DFT results

According to r2SCAN+U, 1T-Li2MnO2 (metal: Li) has a cathodic limit vs. Li of 1.08 V, a first-step Li uptake capacity of 266 mAh/g, an oxidation potential vs. Li metal of 1.33 V and a theoretical Li capacity of the first oxidation plateau of 266 mAh/g. According to r2SCAN+U, SnV3O9 (space group Cc, monoclinic) (metal: Li) has a cathodic limit vs. Li of 3.61 V and a first-step Li uptake capacity of 48 mAh/g. At the r2SCAN+rVV10 level, beta-V2O5 (space group P21/m) (metal: Li) shows a cathodic limit vs. Li of 3.46 V and a first-step Li uptake capacity of 65 mAh/g. At the DFT (r2SCAN) level, wolframite-type MnMoO4 (space group P2/c, monoclinic) (metal: Li) shows a cathodic limit vs. Li of 2.41 V and a first-step Li uptake capacity of 100 mAh/g.